{"compound": "ZrTaRu2", "space_group": "P4/mmm", "system": "under uniaxial strain of -1.2% in the [100] direction", "method": "HSE06 hybrid DFT", "density of electronic states g(E) within roughly 0.2 eV on either side of the Fermi level [states/eV per atom]": 0.563, "mean magnitude of the group velocity on the Fermi surface [10⁵ m/s]": 4.740, "E_strained − E_unstrained [meV atom⁻¹]": 3.143, "uniaxial stress (tension positive) [GPa]": -5.020}
{"compound": "Ta4Ru5Ag", "space_group": "C2/m", "method": "r2SCAN meta-GGA", "density of electronic states g(E) within roughly 0.2 eV on either side of the Fermi level [states/eV per atom]": 0.530}
{"compound": "IrSi", "space_group": "Pmmn", "method": "vdW-DF-cx", "density of electronic states g(E) within roughly 0.2 eV on either side of the Fermi level [states/eV per atom]": 0.441, "mean magnitude of the group velocity on the Fermi surface [10⁵ m/s]": 5.283}
{"compound": "Ba2In6Cd", "space_group": "P-3m1", "method": "PBEsol+SOC", "density of electronic states g(E) within roughly 0.2 eV on either side of the Fermi level [states/eV per atom]": 0.522}
{"compound": "Sc2Y2GaSb5", "space_group": "R-3m", "method": "HLE17", "density of electronic states g(E) within roughly 0.2 eV on either side of the Fermi level [states/eV per atom]": 0.529}
{"compound": "CuSn3O4", "space_group": "I4mm", "method": "r2SCAN+D3(BJ)", "remark": "not the ground state", "density of electronic states g(E) within roughly 0.2 eV on either side of the Fermi level [states/eV per atom]": 0.200, "spin polarisation near the Fermi level [%]": -36.21, "largest atomic spin magnetic moment [μB]": 0.633}
{"compound": "FeCoMnNi", "space_group": "P2/m", "system": "at the lattice parameters of FeCoPtNi", "method": "DFT (PBEsol)", "remark": "doubtful", "density of electronic states g(E) within roughly 0.2 eV on either side of the Fermi level [states/eV per atom]": 1.256}
{"compound": "Np2Rh2Sn", "space_group": "P4/mbm", "system": "under uniaxial strain of +3% in the [001] direction", "method": "DFT (PBEsol)", "density of electronic states g(E) within roughly 0.2 eV on either side of the Fermi level [states/eV per atom]": 2.763, "spin polarisation near the Fermi level [%]": 79.55, "largest atomic spin magnetic moment [μB]": 3.363, "E_strained − E_unstrained [meV atom⁻¹]": 3.520, "uniaxial stress (tension positive) [GPa]": 1.811}
{"compound": "Ti5Rh", "space_group": "C2/m", "method": "r2SCAN meta-GGA", "density of electronic states g(E) within roughly 0.2 eV on either side of the Fermi level [states/eV per atom]": 1.333}
{"compound": "W2ReTe4Se2", "space_group": "P3m1", "method": "r2SCAN+rVV10", "density of electronic states g(E) within roughly 0.2 eV on either side of the Fermi level [states/eV per atom]": 0.198}
{"compound": "Y2CoFeCSi2", "space_group": "Cm", "method": "r2SCAN meta-GGA", "density of electronic states g(E) within roughly 0.2 eV on either side of the Fermi level [states/eV per atom]": 0.447}
{"compound": "NbCo2Al3", "space_group": "P4/mmm", "method": "SCAN", "density of electronic states g(E) within roughly 0.2 eV on either side of the Fermi level [states/eV per atom]": 0.505}
{"compound": "RhNi3Cu4", "space_group": "I4/mmm", "system": "under 5 GPa", "method": "r2SCAN meta-GGA", "density of electronic states g(E) within roughly 0.2 eV on either side of the Fermi level [states/eV per atom]": 1.152, "spin polarisation near the Fermi level [%]": -69.70, "largest atomic spin magnetic moment [μB]": 0.691}
{"compound": "BaAuSn3", "space_group": "I4mm", "system": "-3% biaxial strain in the (001) plane", "method": "DFT (PBEsol)", "density of electronic states g(E) within roughly 0.2 eV on either side of the Fermi level [states/eV per atom]": 0.234, "E_strained − E_unstrained [meV atom⁻¹]": 13.44, "half-trace of the in-plane stress tensor (compression negative) [GPa]": -2.779}
{"compound": "BaAu3Ge", "space_group": "I4mm", "method": "MS-B86bl", "density of electronic states g(E) within roughly 0.2 eV on either side of the Fermi level [states/eV per atom]": 0.416}
{"compound": "CoCuAl", "space_group": "F-43m", "method": "DFT-LDA", "density of electronic states g(E) within roughly 0.2 eV on either side of the Fermi level [states/eV per atom]": 0.861, "mean magnitude of the group velocity on the Fermi surface [10⁵ m/s]": 2.940}